Calculated properties

Crystal	Symmetry	Theory	E<sub>form</sub> [eV/atom]
Sr8Pd5Au	I-4	r2SCAN meta-GGA	-0.55